With DFT-r2SCAN, we obtain for NaCaCdSb (F-43m) (remark: doubtful: the gap is so narrow that the bands may be inverted) a hole mass (harmonic mean over directions) of 0.113 m_e.

Calculations on HfSeH2 (R-3m, no. 166) with optB88-vdW yield a hole mass (harmonic mean over directions) of 0.598 m_e, a shear modulus (Hill average) of 28.75 GPa, a Young's modulus (Hill average) of 73.96 GPa, an elastic constant C11 of 191.0 GPa and an elastic constant C12 of 72.57 GPa.